Simulation summary

| crystal | symmetry | case | functional | result | measured |
|---|---|---|---|---|---|
| Ruddlesden-Popper Sr2TiO4 | I4/mmm | -1% biaxial strain in the (110) plane | PBE | a-axis lattice constant 3.918 Å; unit-cell edge length c 12.55 Å; calculated density 4.949 g/cm³; ⟨d$_{NN}$⟩ 2.112 Å; minimum first-shell distance around Ti 1.959 Å; longest center-to-vertex distance in the Ti coordination polyhedron 1.992 Å | unstrained Sr2TiO4 (I4/mmm): density = 4.7 g/cm³; unstrained Sr2TiO4 (K2NiF4 type, I4/mmm): a = 3.886, c = 12.597 Å |
| CdCu3SnSiO8 | R3m | -1% biaxial strain in the (0001) plane | PBEsol | a-axis lattice constant 5.714 Å; unit-cell edge length c 16.52 Å; calculated density 6.163 g/cm³; ⟨d$_{NN}$⟩ 1.859 Å; minimum first-shell distance around Cu 1.935 Å; longest center-to-vertex distance in the Cu coordination polyhedron 2.279 Å | - |